DFT results

Cd$_2$SbI (I$\bar{4}$2d, tetragonal)
functional: r2SCAN+rVV10
density-of-states mass of the electrons: 0.11 mₑ
electron mass in the lightest direction: 0.12 mₑ
electron mass in the heaviest direction: 0.12 mₑ
electrons' distance to the next band at their edge: 1.62 eV
density-of-states mass of the holes: 2.75 mₑ
hole mass in the lightest direction: 0.75 mₑ

PbLaO$_2$Cl (I4mm, tetragonal)
functional: r2SCAN meta-GGA
static permittivity: 17.3

beta-platinum dioxide, temperature: 300
functional: Boltzmann equation in PET-OMAD (on a structure that the potential relaxed and DFT didn't)
mean lattice thermal conductivity at 300 K by the Boltzmann equation in a learned potential: 79.30 W/(m K)
lattice thermal conductivity in its best direction at 300 K by the Boltzmann equation in a learned potential: 109.5 W/(m K)
lattice thermal conductivity in its worst direction at 300 K by the Boltzmann equation in a learned potential: 60.9 W/(m K)
ratio of the best direction's lattice thermal conductivity to the worst's at 300 K by the Boltzmann equation in a learned potential: 1.80
mean lattice thermal conductivity with one isotope of each element at 300 K by the Boltzmann equation in a learned potential: 81.10 W/(m K)
mean width of the phonons, as a share of their frequency, at 300 K by the Boltzmann equation in a learned potential: 0.4 %

Cs$_2$Cu$_2$TiSe$_4$ (P4$_2$/mcm, tetragonal)
functional: HSE06 hybrid DFT
computed least direct gap: 2.68 eV